DFT results

Compound & Symmetry & Case & Theory & Remark & Surface energy [J/m2] \\
\hline
V2MoB4 & Immm & (100) surface, 7.5 Å film & r2SCAN+SOC & doubtful: it includes the strain energy of another functional's geometry & 3.55 \\
HfPo & P63/mmc & (11-20) surface, 9.3 Å film & r²SCAN & - & 0.63 \\
SrCuO2 (strontium copper oxide) & Cmcm, No. 63 & (100) face, 8.9 Å thick film & MACE-MPA-0 (machine-learned potential) & - & 0.87 \\
Y2Al3Si2 (yttrium aluminum silicide) & C2/m, No. 12 & (001) face, 6.4 Å thick film & r2SCAN+SOC & - & 1.22 \\
YNbSi (yttrium niobium silicide) & I4/mmm, No. 139 & (100) face, 7.9 Å thick film & vdW-DF-C09 & doubtful: it includes the strain energy of another functional's geometry & 2.16 \\
quaternary Heusler MnRhCoSn & - & (110) face, 6.4 Å thick film & PBEsol & - & 1.82 \\
Rh-Pt compound RhPt4 & R-3m, No. 166 & (0001) face, 11.2 Å thick film & AM05 & doubtful: it includes the strain energy of another functional's geometry & 1.93 \\
Fe5AlSi4 (iron aluminum silicide) & P4/mmm, No. 123 & (110) face, 7.8 Å thick film & BEEF-vdW & doubtful: it includes the strain energy of another functional's geometry & 2.15 \\
Cr2CoB2 & P4/mbm & (101) surface, 6.5 Å film & SevenNet-l3i5 (machine-learned potential) & - & 3.88 \\
Ir-In compound IrIn & C2/m, No. 12 & (100) face, 12.0 Å thick film & MS-PBEl & doubtful: it includes the strain energy of another functional's geometry & 1.54 \\
LaIrAs2 (lanthanum iridium arsenide) & R-3m, No. 166 & (11-20) face, 4.1 Å thick film & optB88-vdW & doubtful: it includes the strain energy of another functional's geometry & 1.09 \\
ordered Rb0.8K0.2F & I4/m, No. 87 & (110) face, 12.4 Å thick film & r²SCAN & - & 0.31 \\
Mg-Y-Rh-Pd compound Mg3Y3RhPd2 & P-62m, No. 189 & (10-10) face, 19.0 Å thick film & PBEsol & - & 1.21 \\
Rh2In2Sn & P4/mbm & (100) surface, 7.1 Å film & PBEsol & - & 1.37 \\
RbCuCl3 (rubidium copper chloride) & I4/mcm, No. 140 & (100) face, 14.1 Å thick film & PET-OMat-S (machine-learned potential) & - & 0.08 \\
ordered YIn0.2Al0.8 & P4/mmm, No. 123 & (110) face, 5.1 Å thick film & PBEsol & - & 1.15 \\
Mn-Fe-Ni compound MnFe2Ni & I4/mmm, No. 139 & (100) face, 5.2 Å thick film & MEAM (force field) & - & 2.08 \\
Pt-Ni-Cu-Al compound Pt2Ni2Cu5Al & C2, No. 5 & (100) face, 6.3 Å thick film & EAM (force field) & - & 1.89 \\
CaMnSb2 (calcium manganese antimonide) & P4/nmm, No. 129 & (100) face, 4.3 Å thick film & PBEsol & not the ground state & 0.69 \\
Ni-Zn compound Ni4Zn & R-3m, No. 166 & (10-11) face, 8.6 Å thick film & PBEsol & - & 2.21 \\
antifluorite Li2S & Fm-3m & (110) surface, 4.0 Å film & SevenNet-0 (machine-learned potential) & - & 0.41 \\
BaAg2BiAs (barium silver bismuth arsenide) & P4/nmm, No. 129 & (100) face, 7.0 Å thick film & r²SCAN & - & 0.62 \\
La6GeTe5 & C2/m & (010) surface, 20.2 Å film & HSE03 & doubtful: it includes the strain energy of another functional's geometry & 0.63 \\
Ba-Ni compound BaNi3 & P63/mmc, No. 194 & (10-10) face, 10.6 Å thick film & PBEsol & - & 1.61 \\
Pb3S2Se & P21/m, No. 11 & (010) face, 6.0 Å thick film & PBEsol & - & 0.17 \\
BaPd2SnSb (barium palladium tin antimonide) & P21/m, No. 11 & (010) face, 7.0 Å thick film & HISS & doubtful: it includes the strain energy of another functional's geometry & 0.79 \\
Y-Cu-Ga compound Y2Cu2Ga & Immm, No. 71 & (100) face, 6.2 Å thick film & PET-OMAD-S (machine-learned potential) & - & 1.29 \\
Ag-In-Bi compound Ag2In3Bi & Fmm2, No. 42 & (110) face, 7.4 Å thick film & HSE06 & doubtful: it includes the strain energy of another functional's geometry & 0.43 \\
ordered Hg0.2Zn0.8Te & Imm2, No. 44 & (010) face, 10.9 Å thick film & LDA & doubtful: it includes the strain energy of another functional's geometry & 0.39 \\
ZrMo2SiC4 & P3m1, No. 156 & (11-20) face, 3.4 Å thick film & HSE06 & doubtful: it includes the strain energy of another functional's geometry & 1.99 \\
Rh-Cu-Zn compound RhCu4Zn5 & P4/mmm, No. 123 & (101) face, 5.8 Å thick film & PET-MAD-S 1.6 (machine-learned potential) & - & 1.73 \\
TaNb2Al9 & C2/m & (100) surface, 12.8 Å film & r²SCAN & - & 2.43 \\